Calculated properties

Within r²SCAN+rVV10, Zr2Ni2Ag in P4/mbm is found to have a density of states within about 0.2 eV of the Fermi level of 0.715 states/eV per atom. Within DFT-r2SCAN, an I dopant on a Te site (ITe) in AuSbTe2 in Cmmm (site fraction 1/16) is found to have a substitution energy of 0.29 eV. Within vdW-DF3-opt1, a neutral Hg-on-Zn antisite (HgZn) (site 2 of 2) in Cd2HgZn2S5 in Cm (pure-element reservoirs, 30-atom supercell) (remark: doubtful: it includes the strain energy of another functional's geometry) is found to have a defect formation energy of 1.36 eV. The (11-20) surface of Hg3S2Se in P3m1 (8.4 Å film) was studied in DFT-PBEsol (remark: doubtful: the cells may differ in a second way, such as a distortion that only some of them made, so their differences needn't come from the stated change), where its electron affinity equals 4.79 eV. PdAgZn2 in P4/mmm was studied in PET-MAD-S 1.6 (machine-learned potential) (remark: without LO-TO splitting), where its top optical phonon equals 185 cm⁻¹. Within DFT-r2SCAN, a Sb dopant on a Sn site (SbSn) (8-fold site) in Hf5Sn4 in P63/mcm (site fraction 1/16) is found to have a substitution energy of -0.41 eV. A Li dopant on an Ir site (LiIr) in IrAl3 in P63/mmc (doped with 5.56% lithium) was studied in DFT (LDA), where its density of states within about 0.4 eV of the Fermi level equals 0.240 states/eV per atom. Within rev-vdW-DF2, MnPt2O6 in P-31m is found to have a shear modulus (Hill average) of 48.62 GPa, a Young's modulus (Hill average) of 119.9 GPa, an elastic constant C11 of 337.4 GPa, an elastic constant C12 of 85.14 GPa, an elastic constant C13 of 25.25 GPa and an elastic constant C33 of 41.41 GPa. Within r²SCAN+D3(BJ)-ATM, the (001) FrCdI3 surface in C2/m (6.1-Å-thick slab) is found to have a calculated smallest direct gap of 3.736 eV. Within DFT-HSE06, B3AlNAs3 in Amm2 is found to have a hole mass (harmonic mean over directions) of 0.276 m_e. Ga2AlAsTeS2 in Cm was studied in DFT-PBEsol, where its volume equals 23.8 Å³ per atom. Within DFT-PBEsol, a neutral Ti-on-Zn antisite in TiRh5Zn2 in I4/mmm (32-atom cell) is found to have a density of states within about 0.4 eV of the Fermi level of 0.654 states/eV per atom. Within DFT-HSE06, a F dopant on a S site (FS) in NaCl-type ScS (site fraction 1/16) is found to have a density of states within about 0.4 eV of the Fermi level of 0.415 states/eV per atom. In8PoS7Se4 in P1 (pair arrangement: intermediate) was studied in DD-r²SCANH, where its calculated widest gap near the Fermi level equals 2.875 eV and its calculated gap between filled and empty levels equals 2.875 eV. MgGa2HfO6 in R3 was studied in DFT-HSE06, where its volume equals 10.5 Å³ per atom. the (010) Zr2CoGa surface in P21/m (3.7-Å-thick slab) was studied in vdW-DF3-opt2, where its work function equals 4.14 eV. Within DFT-r2SCAN, Na2YInSe4 in P2/m is found to have a volume of 24.9 Å³ per atom. α-FeMoO4 was studied in PBEsol+DMFT, where its largest lasting moment of a d shell in the paramagnet equals 3.784 μB and its largest instantaneous moment of a d shell equals 3.826 μB. Within DFT-r2SCAN, an I dopant on a Te site (ITe) (next to 3 Ti) in a sheet of ZrTi3Te8 (site fraction 1/24) is found to have a calculated gap between filled and empty levels of 0.000 eV. A neutral Ti-on-Te antisite (site 2 of 7) in Zr3TiSeTe7 in P3m1 (36-atom cell) was studied in r²SCAN+D3(BJ), where its mean outward shift of the defect site's first shell of neighbours equals -0.080 Å and its largest shift of a host atom equals 0.163 Å. PbSnSSe in Cm was studied in DFT-HSE06, where its calculated widest gap near the Fermi level equals 0.494 eV and its calculated gap between filled and empty levels equals 0.494 eV. Within DFT-r2SCAN, Pd substituting for Ir in IrCo5Al2 in Amm2 (1 in 4) is found to have a substitution energy of 0.14 eV. A neutral Al-on-Cu antisite (AlCu) in Sc3Cu2Al in P4/mmm (pure-element reservoirs, 24-atom supercell) was studied in DFT-PBEsol, where its defect formation energy equals -0.24 eV. the (010) Ti2WCo3Ge3 surface in Amm2 (20.9-Å-thick slab) was studied in DFT-PBEsol, where its net moment equals 0.13 μB per atom. A neutral missing Pt atom (VPt) in Hf2PtSi2 in P4/mbm (pure-element reservoirs, 40-atom supercell) was studied in DFT-PBEsol, where its defect formation energy equals 3.50 eV. Within HSE06+D3, a sheet of Sn2SSe3 in Cm (1 layer) (remark: doubtful) is found to have an ionization potential of 6.61 eV. Within DFT-r2SCAN, a 2D sheet of CoPtSe4 in P2/m (1-layer slab) is found to have a density of states within about 0.2 eV of the Fermi level of 0.628 states/eV per atom. Within DFT-r2SCAN, a Li dopant on a Ni site (Li_Ni) (site 3 of 3) in VPd4Ni3Ge4 in P-4m2 (site fraction 1/12) is found to have a substitution energy of 0.36 eV. A La dopant on a Sr site (LaSr) (14-fold site) in Ba2Sr3InGa5 in P-6m2 (site fraction 1/12) was studied in DFT-r2SCAN, where its lattice constant a equals 5.882 Å, its lattice constant c equals 10.74 Å, its mean distance from the doped site to its 14 nearest neighbours equals 3.466 Å and its change in volume per atom equals -0.791 %. Sc2AsS in R-3m was studied in optB86b-vdW, where its density of states within about 0.2 eV of the Fermi level equals 0.398 states/eV per atom and its mean Fermi velocity equals 5.887 10⁵ m/s. Rh3Ni in Pmmm was studied in SG4, where its density of states within about 0.4 eV of the Fermi level equals 1.592 states/eV per atom. Within OFR2, Au6Cu5 in Immm is found to have a density of states within about 0.4 eV of the Fermi level of 0.290 states/eV per atom.